Computed values

At the r²SCAN level, Ba₂SnGe in Amm2 shows an interband ε2 (0.5 eV) of 15, an interband ε2 (0.75 eV) of 18, an interband ε2 (1 eV) of 6.9, an interband ε2 (1.25 eV) of 5.0, an interband ε2 (1.5 eV) of 6.2 and an interband ε2 (2 eV) of 15.